Calculated properties

Within TM, Br_O in Zn2SiO4-II (substituted fraction x = 1/16) is found to have a calculated largest energy gap near the Fermi level of 2.364 eV and a calculated E_LUMO − E_HOMO of 0.000 eV. Experimentally, undoped Zn2SiO4 (willemite, R-3) has a band gap of 5.4 eV.

Y_Ba in BaH5O3Cl [P4/nmm, #129] (substituted fraction x = 1/4) was studied in SCAN0 (remark: doubtful: the moment doesn't fit the electron count, so bands are partly filled on this k-mesh), where its calculated largest energy gap near the Fermi level equals 6.060 eV, its calculated E_LUMO − E_HOMO equals 0.000 eV, its total magnetization of the cell equals 0.750 μB and its largest single-site spin moment (m_max) equals 0.488 μB.

Neutral Se_Te (site 4 of 4) in In3Ga5Te4Se4 [Pm, #6] (32-atom host supercell) was studied in PBE0+SOC, where its calculated largest energy gap near the Fermi level equals 1.719 eV and its calculated E_LUMO − E_HOMO equals 1.719 eV.

Na_V in Mg3V2O8 [Cmce, #64] (substituted fraction x = 1/4) was studied in DFT-r2SCAN (remark: doubtful), where its calculated largest energy gap near the Fermi level equals 0.872 eV. Experimentally, undoped Mg3V2O8 (Cmce) has an optical gap of 3.85 eV (fundamental absorption boundary, optical absorption).